Simulation summary

P_Ge at the GaAs/Ge(001) heterointerface, 1.55×10¹⁴ per cm²; HSE06; energy with respect to the main interfacial site when replacing Ge in the germanium interior: 0.17 eV; energy at the substitutional site in the second Ge atomic layer relative to the main interface site: 0.00 eV
H as an interstitial at the interface of Al0.25Ga0.75As on GaAs(001), 1.56×10¹⁴ per cm²; r²SCAN; E(interstitial in GaAs bulk) − E(main interface site): 0.05 eV; energy of the interstitial configuration at the interface, measured from the primary interface site: 0.00 eV; E(interstitial in Al0.25Ga0.75As bulk) − E(main interface site): 0.00 eV